Computed values

rev-vdW-DF2 gives monoclinic Al4Sc3YSi4 (#8) an electronic DOS in a window of about ±0.4 eV centered on the Fermi energy of 0.337 states/eV per atom.

DFT (LDA) gives tetragonal Zn4Cu6VTa (#139) an electronic DOS in a window of about ±0.4 eV centered on the Fermi energy of 0.500 states/eV per atom.

DFT-r2SCAN predicts that orthorhombic Ru2HfSc (#71) has an electronic DOS in a window of about ±0.4 eV centered on the Fermi energy of 0.503 states/eV per atom and a highest zone-center phonon frequency of the computed cell of 272.1 cm⁻¹.

DFT-PBEsol gives monoclinic Rh4As4Te3S (#8) an electronic DOS in a window of about ±0.4 eV centered on the Fermi energy of 0.163 states/eV per atom, a shear modulus (VRH average) of 68.29 GPa, a Young's modulus E in the Hill approximation of 175.2 GPa, a VRH Poisson's ratio of 0.283, a polycrystalline longitudinal elastic wave velocity vl of 5.276 km s⁻¹ and an aggregate shear-wave velocity VS of 2.904 km s⁻¹.

DFT-PBEsol predicts that orthorhombic WMoGe4 (#65) has an electronic DOS in a window of about ±0.4 eV centered on the Fermi energy of 0.267 states/eV per atom, a highest zone-center phonon frequency of the computed cell of 267.4 cm⁻¹ and a mixing energy relative to WGe2 and MoGe2 in the I4/mmm structure of -1.546 meV per atom.

DFT (LDA) predicts that monoclinic Zr2HfBC (#15) has an electronic DOS in a window of about ±0.4 eV centered on the Fermi energy of 0.566 states/eV per atom.

mBEEF predicts that monoclinic TiZr3Se2Te6 (#10) has an electronic DOS in a window of about ±0.4 eV centered on the Fermi energy of 0.290 states/eV per atom.

OFR2 predicts that monoclinic Mg2Ca2SiGe5 (#6) has an electronic DOS in a window of about ±0.4 eV centered on the Fermi energy of 0.228 states/eV per atom.

TPSS gives tetragonal RhMgN (#131) an electronic DOS in a window of about ±0.4 eV centered on the Fermi energy of 0.367 states/eV per atom.

DFT-r2SCAN gives orthorhombic Ir2VNbO8 (#71) an electronic DOS in a window of about ±0.4 eV centered on the Fermi energy of 0.319 states/eV per atom, a near-EF spin polarization of 24.67 % and a max. atomic spin moment ms of 1.060 μ_B.

DFT-r2SCAN gives trigonal Rh9TiTa2 (#164) an electronic DOS in a window of about ±0.4 eV centered on the Fermi energy of 0.615 states/eV per atom.

WC predicts that tetragonal In4AuCuSc6 (#139) has an electronic DOS in a window of about ±0.4 eV centered on the Fermi energy of 0.849 states/eV per atom.